Task: estimate the r²SCAN+rVV10 result for CeCsS₃ in C2/m.
Answer: m*_DOS (electrons) 32 m_e, conduction band effective density of states Nc at room temperature 4.6e+21 per cm³, gap to the next-higher conduction band 0.00 eV, effective mass of a hole (m*h) 4.8 m_e, hole DOS mass mdh 5.4 m_e and Nv at room temperature 3.1e+20 per cm³

Task: estimate the r²SCAN+rVV10 result for SrYAuTe3 in Pnma.
Answer: m*_DOS (electrons) 1.2 m_e, conduction band effective density of states Nc at room temperature 3.4e+19 per cm³, gap to the next-higher conduction band 0.00 eV, effective mass of a hole (m*h) 0.47 m_e, hole DOS mass mdh 0.65 m_e and Nv at room temperature 1.3e+19 per cm³